{"formula": "amorphous ternary oxide containing indium and gallium in a mole ratio of 3 to 1", "case": "O atom (bonded to 3 In; to 4 In without the defect; 2.44 Å from the defect) at an O vacancy (charge 0; the missing O was bonded to 3 In; nearest metals In at 1.6 Å, In at 1.8 Å, In at 2.3 Å, Ga at 3.6 Å and In at 3.8 Å)", "xc": "r2SCAN", "remark": "such values missed their lab check; a learned potential made the glass", "nuclear quadrupole coupling constant C_Q of ¹⁷O [MHz]": 4.62, "EFG asymmetry parameter η": 0.39}
{"formula": "amorphous indium gallium zinc oxide with an atomic ratio of In:Ga:Zn = 5:1:6", "case": "O atom (bonded to 1 In and 3 Zn; 3.60 Å from the defect) at interstitial H (charge -1; as a hydroxyl; nearest metals Zn at 2.3 Å, Zn at 2.4 Å, Zn at 2.5 Å, In at 2.5 Å and Zn at 2.8 Å)", "xc": "HSE06 on r2SCAN geometries", "remark": "such values missed their lab check; a learned potential made the glass; it may ionize in a larger cell; metals trap two of the electrons, and in HSE06 such forms are almost never as stable as charge +1", "nuclear quadrupole coupling constant C_Q of ¹⁷O [MHz]": 1.87}
{"formula": "amorphous ternary oxide containing gallium and zinc in a mole ratio of 2 to 1", "case": "O atom (bonded to 2 Ga and 1 Zn; 3.14 Å from the defect) at an O vacancy (charge 0; the missing O was bonded to 3 Ga; nearest metals Ga at 1.5 Å, Ga at 1.9 Å, Ga at 2.2 Å, Ga at 3.1 Å and Zn at 3.4 Å)", "xc": "r2SCAN", "remark": "such values missed their lab check; a learned potential made the glass; includes a lasting rearrangement of the glass", "nuclear quadrupole coupling constant C_Q of ¹⁷O [MHz]": 4.13, "EFG asymmetry parameter η": 0.19}
{"formula": "amorphous ternary oxide containing indium and gallium in a mole ratio of 1 to 2", "case": "O atom (bonded to 1 In and 2 Ga at 1.88 to 2.11 Å), defect-free, quenched sample 5", "xc": "r2SCAN with semicore states", "remark": "such values missed their lab check; a learned potential made the glass", "nuclear quadrupole coupling constant C_Q of ¹⁷O [MHz]": 4.44}
{"formula": "amorphous indium gallium zinc oxide with an atomic ratio of In:Ga:Zn = 2:3:1", "case": "O atom (of a hydroxyl; neighbours Ga at 1.88 Å (which has 4 O), In at 2.22 Å (5 O); H at 0.978 Å; 0.98 Å from the defect) at interstitial H (charge +1; as a hydroxyl; nearest metals Ga at 2.3 Å, Zn at 2.5 Å, In at 2.6 Å, Ga at 3.0 Å and In at 3.2 Å)", "xc": "HSE06 on r2SCAN geometries", "remark": "such values missed their lab check; a learned potential made the glass", "nuclear quadrupole coupling constant C_Q of ¹⁷O [MHz]": 7.85, "EFG asymmetry parameter η": 0.55}
{"formula": "amorphous ternary oxide containing gallium and zinc in a mole ratio of 1 to 5", "case": "O atom (bonded to 4 Zn at 1.95 to 2.01 Å), defect-free, quenched sample 6", "xc": "r2SCAN with semicore states", "remark": "such values missed their lab check; a learned potential made the glass", "nuclear quadrupole coupling constant C_Q of ¹⁷O [MHz]": 2.13}
{"formula": "amorphous ternary oxide containing indium and gallium in a mole ratio of 1 to 1", "case": "O atom (bonded to 1 In and 2 Ga; 3.27 Å from the defect) at an O vacancy (charge +2; the missing O was bonded to 2 In and 1 Ga; nearest metals In at 2.1 Å, In at 2.7 Å, Ga at 3.0 Å, Ga at 3.0 Å and Ga at 3.2 Å)", "xc": "r2SCAN", "remark": "such values missed their lab check; a learned potential made the glass; includes a lasting rearrangement of the glass", "nuclear quadrupole coupling constant C_Q of ¹⁷O [MHz]": 6.29, "EFG asymmetry parameter η": 0.32}
{"formula": "amorphous ternary oxide containing indium and gallium in a mole ratio of 1 to 5", "case": "O atom (neighbours Ga at 1.83 Å (which has 3 O), Ga at 1.87 Å (4 O), In at 2.22 Å (5 O); 2.12 Å from the defect) at an O vacancy holding one H (charge +1; as H on metal; the missing O was bonded to 1 In and 2 Ga; nearest metals Ga at 1.6 Å, Ga at 2.0 Å, In at 2.5 Å, Ga at 3.3 Å and Ga at 3.6 Å)", "xc": "HSE06 on r2SCAN geometries", "remark": "such values missed their lab check; a learned potential made the glass", "nuclear quadrupole coupling constant C_Q of ¹⁷O [MHz]": 6.69, "EFG asymmetry parameter η": 0.37}
{"formula": "amorphous ternary oxide containing indium and zinc in a mole ratio of 2 to 1", "case": "O atom (bonded to 3 In and 1 Zn; to 2 In and 2 Zn without the defect; 2.44 Å from the defect) at an O vacancy holding one H (charge +1; as H on metal; the missing O was bonded to 2 In and 2 Zn; nearest metals Zn at 1.8 Å, Zn at 2.0 Å, In at 2.1 Å, In at 3.0 Å and In at 3.7 Å)", "xc": "LAK on r2SCAN geometries", "remark": "such values missed their lab check; a learned potential made the glass; includes a lasting rearrangement of the glass", "nuclear quadrupole coupling constant C_Q of ¹⁷O [MHz]": -2.41}
{"formula": "amorphous indium gallium zinc oxide with an atomic ratio of In:Ga:Zn = 1:3:6", "case": "O atom (bonded to 2 Ga and 1 Zn; 3.45 Å from the defect) at an O vacancy (charge 0; the missing O was bonded to 4 Zn; nearest metals Zn at 1.6 Å, Zn at 1.8 Å, Zn at 1.8 Å, Zn at 2.9 Å and Zn at 3.1 Å)", "xc": "LAK on r2SCAN geometries", "remark": "such values missed their lab check; a learned potential made the glass", "nuclear quadrupole coupling constant C_Q of ¹⁷O [MHz]": 5.08}
{"formula": "amorphous ternary oxide containing gallium and zinc in a mole ratio of 5 to 1", "case": "O atom (bonded to 3 Ga at 1.88 to 1.92 Å), defect-free, quenched sample 6", "xc": "LAK on r2SCAN geometries", "remark": "such values missed their lab check; a learned potential made the glass", "nuclear quadrupole coupling constant C_Q of ¹⁷O [MHz]": 6.17}
{"formula": "amorphous ternary oxide containing indium and zinc in a mole ratio of 1 to 2", "case": "O atom (bonded to 2 In and 2 Zn; 2.88 Å from the defect) at interstitial H (charge -1; as H on metal; nearest metals Zn at 1.8 Å, In at 2.0 Å, Zn at 2.8 Å, Zn at 3.0 Å and In at 3.0 Å)", "xc": "LAK on r2SCAN geometries", "remark": "such values missed their lab check; a learned potential made the glass; usually not the lowest form at this charge", "nuclear quadrupole coupling constant C_Q of ¹⁷O [MHz]": 2.64}
{"formula": "amorphous In-Ga oxide (In:Ga = 2:1)", "case": "O atom (bonded to 2 In and 1 Ga; 3.99 Å from the defect) at an O vacancy holding one H (charge +1; as H on metal; the missing O was bonded to 4 In; nearest metals In at 2.2 Å, In at 2.2 Å, In at 2.5 Å, In at 2.6 Å and Ga at 3.6 Å)", "xc": "LAK on r2SCAN geometries", "remark": "such values missed their lab check; a learned potential made the glass", "nuclear quadrupole coupling constant C_Q of ¹⁷O [MHz]": 5.36}
{"formula": "amorphous indium gallium zinc oxide with an atomic ratio of In:Ga:Zn = 3:2:1", "case": "O atom (bonded to 4 In at 2.16 to 2.32 Å), defect-free, quenched sample 8", "xc": "r2SCAN with semicore states", "remark": "such values missed their lab check; a learned potential made the glass; the sign means little, as η is near 1", "nuclear quadrupole coupling constant C_Q of ¹⁷O [MHz]": 2.90}
{"formula": "amorphous Ga2O3", "case": "O atom (bonded to 3 Ga; 3.89 Å from the defect) at interstitial H (charge -1; as a hydroxyl; nearest metals Ga at 2.4 Å, Ga at 2.5 Å, Ga at 2.7 Å, Ga at 3.3 Å and Ga at 3.3 Å)", "xc": "HSE06 on r2SCAN geometries", "remark": "such values missed their lab check; a learned potential made the glass; metals trap two of the electrons; includes a lasting rearrangement of the glass", "nuclear quadrupole coupling constant C_Q of ¹⁷O [MHz]": 6.76}
{"formula": "amorphous ternary oxide containing gallium and zinc in a mole ratio of 1 to 1", "case": "O atom (bonded to 3 Ga; 2.56 Å from the defect) at interstitial H (charge -1; as H on metal; nearest metals Zn at 1.7 Å, Ga at 1.8 Å, Zn at 2.6 Å, Ga at 2.7 Å and Zn at 2.7 Å)", "xc": "HSE06 on r2SCAN geometries", "remark": "such values missed their lab check; a learned potential made the glass; usually not the lowest form at this charge", "nuclear quadrupole coupling constant C_Q of ¹⁷O [MHz]": 5.42}
{"formula": "amorphous indium gallium zinc oxide with an atomic ratio of In:Ga:Zn = 1:2:1", "case": "O atom (bonded to 2 Ga and 1 Zn; 3.42 Å from the defect) at an O vacancy holding one H (charge +1; as H on metal; the missing O was bonded to 2 In and 1 Ga; nearest metals Ga at 1.9 Å, In at 2.3 Å, In at 2.3 Å, Zn at 3.0 Å and In at 3.7 Å)", "xc": "LAK on r2SCAN geometries", "remark": "such values missed their lab check; a learned potential made the glass", "nuclear quadrupole coupling constant C_Q of ¹⁷O [MHz]": 4.37}
{"formula": "amorphous ternary oxide containing indium and zinc in a mole ratio of 5 to 1", "case": "O atom (bonded to 2 In and 2 Zn; 3.66 Å from the defect) at an O vacancy holding two H (charge 0; as two H on metals; the missing O was bonded to 3 In; nearest metals In at 2.0 Å, In at 2.1 Å, In at 2.2 Å, In at 3.3 Å and Zn at 3.3 Å)", "xc": "HSE06 on r2SCAN geometries", "remark": "such values missed their lab check; a learned potential made the glass", "nuclear quadrupole coupling constant C_Q of ¹⁷O [MHz]": 3.56}
{"formula": "amorphous-phase InGaZnO₄", "case": "O atom (bonded to 1 In and 3 Zn; 2.32 Å from the defect) at an O vacancy with one H 2.7 Å away (charge -1; as H on metal; the missing O was bonded to 1 In and 3 Zn; the metals nearest to the vacant site are In at 1.4 Å, Zn at 2.2 Å, Zn at 2.4 Å, Zn at 3.0 Å and In at 3.2 Å)", "xc": "LAK on r2SCAN geometries", "remark": "such values missed their lab check; a learned potential made the glass; metals trap two of the electrons, and in HSE06 such forms are almost never as stable as charge +1; includes a lasting rearrangement of the glass", "nuclear quadrupole coupling constant C_Q of ¹⁷O [MHz]": -2.38}
{"formula": "amorphous ternary oxide containing indium and zinc in a mole ratio of 1 to 5", "case": "O atom (bonded to 3 In and 1 Zn; to 2 In and 2 Zn without the defect; 2.19 Å from the defect) at interstitial H (charge -1; as a hydroxyl; nearest metals Zn at 2.4 Å, Zn at 2.4 Å, Zn at 2.6 Å, Zn at 2.8 Å and In at 2.9 Å)", "xc": "HSE06 on r2SCAN geometries", "remark": "such values missed their lab check; a learned potential made the glass; it may ionize in a larger cell; metals trap two of the electrons, and in HSE06 such forms are almost never as stable as charge +1", "nuclear quadrupole coupling constant C_Q of ¹⁷O [MHz]": 2.39}
{"formula": "amorphous ternary oxide containing gallium and zinc in a mole ratio of 1 to 2", "case": "O atom (bonded to 1 Ga and 3 Zn; to 3 Zn without the defect; 1.97 Å from the defect) at interstitial H (charge -1; as a hydroxyl; nearest metals Zn at 2.4 Å, Zn at 2.5 Å, Zn at 2.6 Å, Zn at 2.6 Å and Ga at 3.2 Å)", "xc": "r2SCAN", "remark": "such values missed their lab check; a learned potential made the glass; metals trap two of the electrons, and in HSE06 such forms are almost never as stable as charge +1; includes a lasting rearrangement of the glass", "nuclear quadrupole coupling constant C_Q of ¹⁷O [MHz]": -1.60, "EFG asymmetry parameter η": 0.43}
{"formula": "amorphous indium gallium zinc oxide with an atomic ratio of In:Ga:Zn = 1:3:2", "case": "O atom (bonded to 2 In and 1 Ga; 2.75 Å from the defect) at an O vacancy (charge 0; the missing O was bonded to 1 In and 2 Ga; nearest metals Ga at 1.8 Å, In at 1.8 Å, Ga at 2.8 Å, Ga at 3.3 Å and Zn at 3.3 Å)", "xc": "r2SCAN", "remark": "such values missed their lab check; a learned potential made the glass", "nuclear quadrupole coupling constant C_Q of ¹⁷O [MHz]": 5.74, "EFG asymmetry parameter η": 0.44}
{"formula": "amorphous indium gallium zinc oxide with an atomic ratio of In:Ga:Zn = 2:1:1", "case": "O atom (bonded to 2 Ga and 1 Zn; to 2 Ga and 2 Zn without the defect; 2.27 Å from the defect) at an O vacancy holding two H (charge 0; as two H on metals; the missing O was bonded to 1 In, 2 Ga and 1 Zn; nearest metals Ga at 1.7 Å, Zn at 1.8 Å, In at 2.2 Å, Ga at 3.1 Å and In at 3.7 Å)", "xc": "HSE06 on r2SCAN geometries", "remark": "such values missed their lab check; a learned potential made the glass", "nuclear quadrupole coupling constant C_Q of ¹⁷O [MHz]": 5.12}
{"formula": "amorphous-phase In₂O₃", "case": "O atom (bonded to 3 In; to 4 In without the defect; 3.60 Å from the defect) at interstitial H (charge -1; as a hydroxyl; nearest metals In at 2.6 Å, In at 2.7 Å, In at 2.7 Å, In at 2.8 Å and In at 2.9 Å)", "xc": "r2SCAN", "remark": "such values missed their lab check; a learned potential made the glass; it may ionize in a larger cell; metals trap two of the electrons, and in HSE06 such forms are almost never as stable as charge +1; includes a lasting rearrangement of the glass", "nuclear quadrupole coupling constant C_Q of ¹⁷O [MHz]": -4.88, "EFG asymmetry parameter η": 0.76}